Calculated properties

* tetragonal La2Pt3Pd3 in P-4m2, biaxially strained by -2% in the (100) plane: GGA-PBEsol (remark: doubtful) average DOS within approximately ±0.2 eV of the Fermi level 0.470 states/eV per atom